Calculated properties

[HSE06] In₄P₃Sb (R3m, rhombohedral) (remark: doubtful: it includes the strain energy of another functional's geometry): formation energy = -0.3 eV per atom
[PBEsol on HSE06 bands+SOC] MgTe₂Zn (P4̄m2, tetragonal): hole mobility at 300 K (in the basal plane) = 60.35 cm²/(V s), hole mobility at 300 K (along c) = 57.33 cm²/(V s), hole mobility at 300 K (in the strained plane, on average) = 58.84 cm²/(V s), hole mobility at 300 K (normal to the strained plane) = 60.35 cm²/(V s)
[r²SCAN] AsFe₃Pt₃Sb₂ (P6̄, hexagonal), at the lattice parameters of Fe₃Ni₃Sb₂As: density of states within about 0.2 eV of the Fermi level = 0.477 states/eV per atom, spin polarisation near the Fermi level = -23.36 %, largest spin moment on one atom = 2.737 μB
[r²SCAN] Se₂Sr₃Te (P3̄m1, trigonal): lattice constant a = 4.537 Å, lattice constant c = 11.15 Å, density = 4.582 g/cm³, mean distance to the nearest neighbour = 3.190 Å
[DD-PBE0] zinc silicon nitride (ZnSiN₂) (P3m1, trigonal), +0.75% uniaxial strain parallel to [112̄0]: theoretical smallest direct gap = 2.068 eV
[CHGNet 0.3.0 (machine-learned potential)] Cd₄SeTe₅Zn₂ (P3m1, trigonal): volume = 33 Å³ per atom
[r²SCAN] Al₅NbTi₂ (Pmmm, orthorhombic): volume = 16 Å³ per atom
[HSE06] AlPtW (P4/nmm, tetragonal): density of states within about 0.2 eV of the Fermi level = 0.276 states/eV per atom
[PBEsol] AsGa₃NP (P3m1, trigonal), at 5 GPa (remark: doubtful): phonon-limited resistivity at 300 K = 76 μΩ cm
[r²SCAN] BAl3P3As (Pmm2) (remark: without LO-TO splitting): highest zone-center phonon = 630 cm⁻¹
[LDA] tetragonal IrV: density of states within about 0.2 eV of the Fermi level = 1.103 states/eV per atom, mean Fermi velocity = 4.414 10⁵ m/s
[PBEsol] GaRu₂Y₃ (P4/mmm, tetragonal): resistivity times mean free path, ρλ (in the basal plane) = 9.660 10⁻¹⁶ Ω m², resistivity times mean free path, ρλ (along c) = 18.83 10⁻¹⁶ Ω m², Poisson's ratio (Hill average) = 0.310, longitudinal speed of sound in a polycrystal = 4.608 km/s, transverse speed of sound in a polycrystal = 2.418 km/s, elastic Debye temperature = 296.6 K
[HSE06] Pb2AlTaO6 (Fm-3m), -1% biaxial strain in the (001) plane: theoretical band gap = 3.7 eV
[PET-MAD-S 1.6+D3(BJ) (machine-learned potential)] FrO₂Sc (I4̄2d, tetragonal): volume = 21 Å³ per atom
[r²SCAN] Ga₄HfSb₄Ti₃ (I4mm, tetragonal) (remark: without LO-TO splitting): highest zone-center phonon = 254 cm⁻¹
[r²SCAN+D3(BJ)] BaSr5O6 (P-62m): electron effective mass = 0.73 electron masses